Simulation summary

wurtzite aluminum nitride, Y-Be pair (Y_Al–Be_Al), charge 0, spin 1/2, about C1 symmetry, nucleus: Be with 4 N at 1.79 to 1.83 Å, part of the defect, 1.83 Å from the atom with the most spin by r2SCAN on HSE06 geometries → ⁹Be isotropic hyperfine interaction constant a 5.03 MHz, ⁹Be anisotropic hyperfine parameter b (A∥ = a + 2b) -0.71 MHz, e²qQ/h (⁹Be) 0.54 MHz, atomic spin population (Voronoi partitioning) -0.005 electrons
BN in F-43m, Be on B's site next to C on N's site, charge -1, spin 1/2, about C3v symmetry, nucleus: Be with 3 N at 1.63 Å and 1 C at 1.82 Å, part of the defect, 1.82 Å from the atom with the most spin by r2SCAN on HSE06 geometries → ⁹Be isotropic hyperfine interaction constant a -14.4 MHz, ⁹Be anisotropic hyperfine parameter b (A∥ = a + 2b) -4.44 MHz, e²qQ/h (⁹Be) 1.12 MHz, atomic spin population (Voronoi partitioning) 0.139 electrons